Simulation summary

DFT-LDA predicts that Au6CoSi (P4/mmm) has a magnetic moment per atom of 0.00 μ_B/atom.